Computed values

diffusion of the Cu vacancy along the metastable form of the Σ5 (310)[001] symmetric tilt grain boundary in θ-CuAl2 by DFT (r2SCAN) (remark: not checked against measurements; metastable, as the host can rebuild around the defect) → migration barrier along [001] 0.70 eV, migration barrier along [1-30] 1.53 eV, lowest activation energy for migration along the boundary minus that in the bulk -0.14 eV, migration barrier in the easiest direction minus the bulk's, plus the segregation energy -0.51 eV
TiB2 in P6/mmm, Cu migration by the interstitial mechanism by optB86b-vdW on r2SCAN geometries (remark: not checked against measurements) → in-plane migration barrier, (001) plane 0.96 eV, Em (3D) 1.70 eV, true interstitial energy above the ground-state configuration on a host lattice site 0.55 eV, direct interstitial hopping barrier (no intermediate substitutional configuration) 0.41 eV
diffusion of the Al self-interstitial along the Σ7 (321)[-111] symmetric tilt grain boundary in CsCl-type NiAl by DFT (PBEsol) (remark: not checked against measurements) → migration barrier along [-111] 1.02 eV
diffusion of the Si vacancy along the coincidence interface of Si-terminated CoSi2(111) with Si-terminated 3C-SiC(111), near-coincidence 9:13 cell, rotated through 13.9°, SiC layer under 1.5% and 1.5% in-plane strain by DFT (r2SCAN) (remark: this method missed its lab check; an idealized interface) → migration barrier along [-101] 1.55 eV, migration barrier along [1-21] 1.55 eV, lowest activation energy for migration along the boundary minus that in the bulk -0.36 eV, migration barrier in the easiest direction minus the bulk's, plus the segregation energy -1.18 eV
hexagonal V2AlC (vanadium aluminum carbide) in P6_3/mmc, interstitial Si (Si_i) diffusion by PBEsol on r2SCAN geometries (remark: not checked against measurements) → in-plane migration barrier, (001) plane 0.35 eV, upper limit on the migration energy for diffusion in all three dimensions 5.40 eV, formation energy of the highest transition state for Si migration, referenced to bulk Si 3.21 eV
cubic HfN (hafnium nitride) in Fm-3m, Pt diffusion via vacancies, N-site substitutional–vacancy pair, vacancy also on the N site by RPBE on r2SCAN geometries (remark: not checked against measurements; activation energies built on it missed their lab check) → Em (3D) 3.11 eV, E_saddle,max (solute hops) − E_min (solute–vacancy pair) 3.11 eV
Au (gold), migration of the Zr_Au–V_Au pair, path: the lowest for long-range travel by DFT (PBEsol) → diffusion energy barrier 1.37 eV
the Pd adatom on Pd/Si-terminated Fe2P-type Pd2Si(11-21), top atoms shifted to the lowest form found in the cut's own cell by RPBE (remark: the same calculation in r2SCAN missed its lab check on pure metals' adatoms; the crystal distorts easily, so it may depend on the cell; the path runs obliquely to this direction) → migration barrier along [11-2] 0.66 eV, activation energy for diffusion along [11-2] (formation + migration), stoichiometric crystal at 300 °C 1.30 eV, saddle-point energy for migration along [11-2] relative to the path's lowest metastable state 0.44 eV, migration energy Em for motion across [11-2] 0.66 eV, diffusion activation energy normal to [11-2], including the defect formation energy, for the stoichiometric crystal at 300 °C 1.30 eV, saddle-point energy for migration across [11-2] relative to the path's lowest metastable state 0.44 eV
surface V_Ir on IrSi(010) (MnP prototype, Ir/Si termination), unreconstructed surface by DFT (PBEsol) (remark: the same calculation in r2SCAN missed its lab check on pure metals' adatoms; the perfect crystal would probably distort at 0 K; a lower path may exist; this ideal face wouldn't be stable in equilibrium; the crystal distorts easily, so it may depend on the cell) → migration barrier along [100] 1.25 eV, migration energy Em for motion across [100] 2.62 eV
cubic Cu (copper) in Fm-3m, Cu vacancy hopping, diffusion of a constituent element by PBEsol on r2SCAN geometries (remark: not checked against measurements) → Em (3D) 0.82 eV
hexagonal Hf (hafnium) in P6_3/mmc, Al diffusion via vacancies, Hf-site substitutional–vacancy pair, vacancy also on the Hf site by RPBE on r2SCAN geometries (remark: not checked against measurements) → in-plane migration barrier, (001) plane 1.00 eV, upper limit on the migration energy for diffusion in all three dimensions 1.11 eV, E_saddle,max (solute hops) − E_min (solute–vacancy pair) 0.96 eV, binding energy of the solute–vacancy pair (positive values mean binding) 0.00 eV
hexagonal lanthanum oxide, interstitial W (W_i) diffusion, path: the lowest for long-range travel within one plane, charge +2 by DFT (r2SCAN) (remark: not checked against measurements) → diffusion energy barrier 2.22 eV, migration volume (positive if pressure raises the barrier) 27.8 Å3, strain derivative of the migration barrier for biaxial strain in the (001) plane (tensile positive) 26 meV/%, (∂Em/∂ε)_min over orientations, uniaxial stress along [100], tension positive -117 meV/%, max. dE_m/dε over orientations (uniaxial stress ∥ [100], tensile ε > 0) 81 meV/%
Al adatom on the Os2Al3-type Ru2Al3(101) surface with Al termination, ideal surface with the energetically preferred termination by RPBE (remark: the same calculation in r2SCAN missed its lab check on pure metals' adatoms; this ideal face wouldn't be stable in equilibrium; uses lower magnetic states in which it wasn't relaxed) → migration barrier along [010] 0.96 eV
hexagonal NbN (niobium nitride) in P-6m2, interstitial Mo (Mo_i) diffusion by optB86b-vdW on r2SCAN geometries (remark: not checked against measurements) → migration energy along [001] 1.61 eV, Em (3D) 1.82 eV, formation energy of the highest transition state for Mo migration, referenced to bulk Mo 13.31 eV
zircon-type hafnium silicate, interstitial C (C_i) diffusion, path: the lowest for long-range travel along one line, charge -2 by DFT (r2SCAN) (remark: not checked against measurements) → diffusion energy barrier 1.28 eV
Ru in P63/mmc, Hf migration by the vacancy mechanism, on Ru's site, paired with a vacancy of Ru by PBEsol on r2SCAN geometries (remark: not checked against measurements) → Em (3D) 2.36 eV, E_saddle,max (solute hops) − E_min (solute–vacancy pair) 0.64 eV, binding energy of the solute–vacancy pair (positive values mean binding) 0.38 eV
W atom adsorbed on the (111) surface of bcc W, unreconstructed surface by DFT (PBEsol) (remark: the same calculation in r2SCAN missed its lab check; this ideal face wouldn't be stable in equilibrium) → migration energy Em 2.61 eV, activation energy of diffusion, formation plus migration 2.80 eV
CaF2-type cobalt disilicide, migration of the As_Si–V_Si pair, path: the lowest for long-range travel by RPBE (remark: not checked against measurements) → diffusion energy barrier 1.65 eV
Si adatom on Si-terminated W5Si3-type W5Si3(100), ideal surface with the energetically preferred termination by DFT (PBEsol) (remark: the same calculation in r2SCAN missed its lab check on pure metals' adatoms; a lower path may exist) → migration energy Em for motion across [001] 1.08 eV, diffusion activation energy normal to [001], including the defect formation energy, for the stoichiometric crystal at 300 °C 1.64 eV
diffusion of the interstitial Cu along the Σ13 (510)[001] symmetric tilt grain boundary in rock-salt TiN by DFT (r2SCAN) (remark: not checked against measurements; a path might leave an antisite behind; may depend on the cell's width) → migration barrier along [1-50] 6.59 eV, lowest activation energy for migration along the boundary minus that in the bulk -0.63 eV, migration barrier in the easiest direction minus the bulk's, plus the segregation energy -8.07 eV
hexagonal Ti2AlC in P6_3/mmc, Ru diffusion via vacancies, Al-site substitutional–vacancy pair, vacancy also on the Al site by HSE06 on r2SCAN geometries (remark: not checked against measurements; a lower path may be missing; a hybrid on so coarse a k-mesh is unreliable in a metal; activation energies built on it missed their lab check) → in-plane migration barrier, (001) plane 0.92 eV
ZrB2 in P6/mmm, Ni migration by the vacancy mechanism, on Zr's site, paired with a vacancy of Zr by PBEsol on r2SCAN geometries (remark: not checked against measurements; an upper bound; a lower path may be missing; activation energies built on it missed their lab check) → in-plane migration barrier, (001) plane 4.24 eV, E_saddle,max (solute hops) − E_min (solute–vacancy pair) 0.93 eV
rhombohedral perovskite lanthanum aluminate, interstitial Cu (Cu_i) diffusion, path: the lowest for long-range travel, charge +2 by hybrid DFT (HSE06) (remark: not checked against measurements) → diffusion energy barrier 2.11 eV
monoclinic AuAl in P2_1/m, Au-Al divacancy, unit cell angle β = 92° by DFT (r2SCAN) (remark: this method missed its lab check on diffusion in compounds; a lower path may exist) → hopping barrier across (100) 0.97 eV, QD across (100), sum of formation and migration energies, stoichiometric crystal, 300 °C 2.32 eV, migration barrier along b 0.42 eV, E_f + Em for diffusion along [010], stoichiometric crystal at 300 °C 1.78 eV, hopping barrier across (001) 0.89 eV, QD across (001), sum of formation and migration energies, stoichiometric crystal, 300 °C 2.24 eV
diffusion of the Al vacancy along the coincidence interface of NiAl(110) with two sheets of graphene, graphene strained by 0.8% and -1.2% to fit a 9:20 surface-cell match at 30° rotation by RPBE+D4 (remark: the same calculation in r2SCAN missed its lab check; an idealized interface) → migration barrier along [001] 1.15 eV, migration barrier along [1-10] 1.63 eV, lowest activation energy for migration along the boundary minus that in the bulk -0.86 eV, migration barrier in the easiest direction minus the bulk's, plus the segregation energy -0.75 eV
Ag (silver), migration of the Cu_Ag–V_Ag pair, path: the lowest for long-range travel by RPBE → diffusion energy barrier 0.56 eV
bixbyite indium oxide, interstitial C (C_i) diffusion, path: the lowest for long-range travel, charge +4 by DFT (PBEsol) (remark: not checked against measurements) → diffusion energy barrier 1.58 eV
fluorite-type nickel disilicide, migration of the P_Si–V_Si pair, path: the lowest for long-range travel by RPBE (remark: not checked against measurements) → diffusion energy barrier 1.27 eV, migration volume (positive if pressure raises the barrier) 2.5 Å3, rate of change of the diffusion barrier with equibiaxial tensile strain in the (001) plane, lowest value over orientations -41 meV/%, highest slope of migration energy vs. tensile biaxial strain in the (001) plane among hop orientations 15 meV/%, (∂Em/∂ε)_min over orientations, uniaxial stress along [100], tension positive -20 meV/%, max. dE_m/dε over orientations (uniaxial stress ∥ [100], tensile ε > 0) 13 meV/%
theta-alumina, migration of the F_O–V_O pair, path: the lowest for long-range travel along one line, charge +3 by hybrid DFT (HSE06) (remark: the pair may not be bound; not checked against measurements) → diffusion energy barrier 1.89 eV
diffusion of the Al self-interstitial along the metastable form of the coincidence interface of IrAl(110) with O-terminated α-quartz SiO2(0001), near-coincidence 10:6 cell, rotated through 0°, SiO2 layer under 1.4% and -0.6% in-plane strain by DFT (PBEsol) (remark: the same calculation in r2SCAN missed its lab check; an idealized interface; the clean interface may be only metastable) → migration barrier along [001] 1.85 eV, migration barrier along [1-10] 1.97 eV, lowest activation energy for migration along the boundary minus that in the bulk 1.34 eV, migration barrier in the easiest direction minus the bulk's, plus the segregation energy -9.16 eV
Au adatom on Al-terminated fluorite AuAl2(111), ideal surface with the energetically preferred termination by DFT (PBEsol) (remark: the same calculation in r2SCAN missed its lab check on pure metals' adatoms; this ideal face wouldn't be stable in equilibrium) → migration energy Em 1.00 eV, Q (E_f + Em) for the stoichiometric crystal at 300 °C 1.29 eV
ZnTe in F-43m, H migration by the interstitial mechanism, path: the lowest for long-range travel, charge +1 by DFT (PBEsol) (remark: not checked against measurements) → diffusion energy barrier 0.32 eV